Simulation summary

compound, space group, system, method, remark, result
amorphous Al₂O₃ surface bearing 7.2 OH groups per nm², -, "reaction O-H* + MoO2Cl2 → O-MoO2Cl* + HCl at a full inhibitor layer of butylphosphonic acid (bound by BuPO3H2 + OH* → PC4H10O3* + H2O; 5.4 per nm²), less one molecule per cell,, 1.11 nm² cell", HSE06-D3(BJ)//r2SCAN+rVV10, not checked against measurements; one patch of a glass that a learned potential made; the reference layer relaxed to a lower form; the slab has a lower form, "reaction energy to the adsorbed products, relative to the separated reactants -0.34 eV; overall reaction energy, separated reactants to separated products -1.01 eV"
4H-silicon carbide, -, "C–N complex (Cᵢ–Nᵢ), 4H polytype, charge -1, on the C site with 4 Si at 1.89 Å", r²SCAN, -, Bader atomic charge at a single C site (distance to defect centre: 1.0 Å) -0.96 e; Bader atomic charge at a single C site (distance to defect centre: 1.1 Å) -1.29 e; Bader atomic charge at a single Si site (distance to defect centre: 1.3 Å) 2.86 e; Bader atomic charge at a single Si site (distance to defect centre: 2.3 Å) 2.75 e; Bader atomic charge at a single Si site (distance to defect centre: 2.5 Å) 2.74 e; Bader atomic charge at a single C site (distance to defect centre: 2.5 Å) -2.07 e
freestanding (110)-oriented cubic Fm-3m ZrO₂ thin film with a thickness of 5 cation layers, -, "bare, held to its symmetry", r2SCAN+rVV10, not checked against measurements; keeps its phase only while its symmetry is held; the k-mesh can miss a band edge, energy from the valence band maximum to the vacuum level (average of both surfaces) 4.96 eV; electron affinity averaged over both surfaces 1.73 eV; calculated E_gap (counting any surface states) 3.23 eV
"bare Si(001)-(2×1) surface, biaxial strain +1.5%", -, "reaction SiH2Cl2(g) → SiH2Cl* + Cl* (dissociative adsorption; the two halves go to the two atoms of one dimer) at whichever two nearby dimer atoms give the lowest path (bare Si and bare Si), 2.44 nm² cell", transition-state theory on r2SCAN+rVV10, this method missed its lab check on barriers; a barrierless path may exist, log10 of the rate coefficient in s⁻¹ for crossing the barrier out of the adsorbed state at 800 °C 11.3; log10 of the rate coefficient in s⁻¹ for crossing the barrier out of the adsorbed state at 1000 °C 11.4
H₂O₂ + Zn(OH)(OSn(OH)₃)(H₂O)₂ → Sn(OH)₃(OOH) + Zn(OH)₂(H₂O)₂ in aqueous solution, -, "undissociated molecules at 1 mol/L in pure water, no explicit solvent", DLPNO-CCSD(T)/CBS//B3LYP-D4 plus ωB97M-V/SMD solvation, checked against only a few measurements, reaction free energy at 25 °C 19.5 kJ mol⁻¹
gas-phase reaction WBr5 → WBr4 + Br, -, -, ωB97M-V//PBE0-D3(BJ), spin-orbit coupling is treated only roughly, "bond dissociation enthalpy, ΔH_298 171.1 kJ mol⁻¹; Gibbs energy change on reaction at 298 K and 1 bar 131 kJ mol⁻¹; Gibbs energy change on reaction at 500 K and 1 bar 105 kJ mol⁻¹; Gibbs energy change on reaction at 700 K and 1 bar 79 kJ mol⁻¹"
Mo, Im-3m, "Br trapped at a vacancy, Br next to 14 Mo, including the vacancy's formation, Br taken from Br2 gas", RPBE on rescaled r2SCAN geometries, not checked against measurements, solution energy without ZPE correction 3.51 eV; zero-point-corrected dissolution energy (zero-point term from r²SCAN) 3.51 eV
zinc-blende gallium arsenide, -, "B at the As position, charge -2, atom: As with 4 Ga at 2.45 to 2.53 Å, 3.9 Å from the defect", HSE06 ΔSCF on r2SCAN geometries, such values missed their lab check; one k-point can split like atoms by about 0.3 eV, binding-energy shift of the As 3d photoemission peak from its position in the defect-free material -0.57 eV